compound; case; method; remark; ¹⁷O quadrupole coupling constant (C_Q) [MHz]
amorphous In-Zn oxide (In:Zn = 1:2); "O atom (bonded to 2 In and 2 Zn; to 2 In and 1 Zn without the defect; 3.90 Å from the defect) at interstitial H (charge -1; as H on metal; nearest metals Zn at 1.6 Å, In at 1.8 Å, Zn at 2.3 Å, Zn at 3.3 Å and In at 3.4 Å)"; LAK on r²SCAN geometries; "such values missed their lab check; a learned potential made the glass; usually not the lowest form at this charge"; 2.90